Computed values

unmodified copper (111), ordered monolayer of the amine C18H39N (R-NH2 → RNH2*, R = octadecyl), 2-molecule cell, 5.21 molecules/nm² by rev-vdW-DF2 (remark: this kind of calculation missed its lab check; such tilts were far too large) => mean tilt of the tails from the surface normal 25 degrees